When tetragonal K₅PS in P4/mmm is calculated with PBEsol, the mean electron effective mass is 0.20 m_e.
When rhombohedral In₂SrP₂ in R3̄m is calculated with r²SCAN, the mean electron effective mass is 0.09 m_e.
When trigonal ZnLiNaTe₂ in P3m1 is calculated with PBEsol, the mean electron effective mass is 0.11 m_e.
We ran r²SCAN on cubic SnAu₄Sc₄Ge₃ in P4̄3m and found that its mean electron effective mass is 0.61 m_e.
We ran r²SCAN on rhombohedral CaSrNI in R3m and found that its mean electron effective mass is 0.53 m_e.
When Rb2CdI3Cl in Immm is calculated with LDA, the mean electron effective mass is 0.42 m_e.
When monoclinic PtPdSrBaH₈ in Cm is calculated with LDA, the mean electron effective mass is 0.31 m_e.
We ran LAK on tetragonal ScRbO₂ in P4/nmm and found that its mean electron effective mass is 1.18 m_e.
When Au3TeSe3Br in R3m is calculated with PBEsol (remark: doubtful: it relaxed to a cell whose proportions differ from the given one's by over 8%), the mean electron effective mass is 0.56 m_e.
We ran r²SCAN on BeMgSe2 in P-4m2 and found that its mean electron effective mass is 0.46 m_e.
We ran PBEsol on BaSrMgMoO6 in F-43m and found that its mean electron effective mass is 1.02 m_e.
When LiRhSSe in R3m is calculated with LDA, the mean electron effective mass is 0.34 m_e.
When FrRuF6 in R-3 is calculated with PBEsol (remark: doubtful), the mean electron effective mass is 5.22 m_e.
We ran PBEsol on Cs2Ag2HfSe2S2 in C2 and found that its mean electron effective mass is 0.32 m_e.
When triclinic BiTlK₂I₄Br₂ in P1 is calculated with r²SCAN, the mean electron effective mass is 0.55 m_e.
When orthorhombic Hg₂Li₂RbCsSe₄ in Cmm2 is calculated with PBEsol, the mean electron effective mass is 0.36 m_e.